With mBEEF, we obtain for C4 Ti1 W3 (P-6m2) an electronic density of states near the Fermi level (within about 0.2 eV) of 0.319 states/eV per atom, an electron spin polarization in an energy window around E_F of 34.05 % and a highest spin moment of any atom of 0.468 Bohr magnetons.

With DFT (LDA), we obtain for Si3 Ti2 V1 (Amm2) (under biaxial strain of +1.6% in the (100) plane) an electronic density of states near the Fermi level (within about 0.2 eV) of 0.704 states/eV per atom.

Calculations on delafossite CuScO2 (R-3m) with DFT (r2SCAN) yield a heat of formation of -2.62 eV atom⁻¹.

Calculations on ZnO2 (Pa-3) (-1.5% biaxial strain in the (001) plane) with DFT (r2SCAN) (remark: without LO-TO splitting) yield a highest Γ-point phonon frequency of 892 cm^-1.

Calculations on F1 Lu1 Mo1 O4 (P-1) with DFT-PBEsol (remark: without LO-TO splitting) yield a highest Γ-point phonon frequency of 964 cm^-1.

With DFT (LDA), we obtain for Cd1 S6 Sn5 (C2/m) (remark: doubtful: it includes the strain energy of another functional's geometry) a heat of formation of -0.50 eV atom⁻¹.

Calculations on Nb1 Sb1 Zr2 (Ama2) with DFT (r2SCAN) yield an electronic density of states near the Fermi level (within about 0.2 eV) of 1.211 states/eV per atom.

Calculations on As3 S1 Sc2 Y2 (Cmmm) with WC (remark: doubtful: it includes the strain energy of another functional's geometry) yield an alloy formation enthalpy from the Cmmm parent compounds Sc4As3S and Y4As3S of 53.00 meV per atom.